DFT results

Calculations on BaSnF₆ in R3̄ with rev-vdW-DF2 yield a magnetic moment of 0.00 μ_B/atom.
Calculations on Ti₁₉V₄O₄₈ in C2/m with r2SCAN+U yield a magnetic moment of 0.00 μ_B/atom.
Calculations on Ba7Hf4O13 in I4/mmm with DFT (r2SCAN) yield a magnetic moment of 0.00 μ_B/atom.
Calculations on InGa2AlTe4 in P3m1 with r2SCAN+rVV10 yield a magnetic moment of 0.00 μ_B/atom.
With HSE06+D3, we obtain for Zn₉O₈(OH)F in P1 a magnetic moment of 0.00 μ_B/atom.
Calculations on Al₃₅VN₃₆ in P3m1 with DFT (r2SCAN) (remark: the magnetic order is undecided) yield a magnetic moment of 0.03 μ_B/atom.
With r2SCAN+rVV10, we obtain for Si₂O₃Cl₂ in I4̄2d a magnetic moment of 0.00 μ_B/atom.
Calculations on KTaW₆Si₆N₁₈ in C2/m with DFT (r2SCAN) yield a magnetic moment of 0.00 μ_B/atom.
Calculations on CsHf₂Te₃Se in P2₁/m with DFT-LDA yield a magnetic moment of 0.00 μ_B/atom.
Calculations on CsTa₂₆Nb₄S₄ in Fmmm with DFT (r2SCAN) yield a magnetic moment of 0.00 μ_B/atom.
With r2SCANh, we obtain for Au2In22Ge9S44 in P-1 a magnetic moment of 0.00 μ_B/atom.
Calculations on ZnGa₈Al₃As₁₂ in P4̄2m with DFT (r2SCAN) yield a magnetic moment of 0.00 μ_B/atom.
Calculations on PtCu₆Ga in Fm3̄m with DFT (r2SCAN) yield a magnetic moment of 0.00 μ_B/atom.
With r2SCAN+rVV10, we obtain for HfSnSe4 in Pmc21 a magnetic moment of 0.00 μ_B/atom.
Calculations on Ca₃MoO₆ in R3 with r2SCAN+U yield a magnetic moment of 0.00 μ_B/atom.
Calculations on Cu₂HgGeSe₃S in Cm with hybrid DFT (HSE06) yield a magnetic moment of 0.00 μ_B/atom.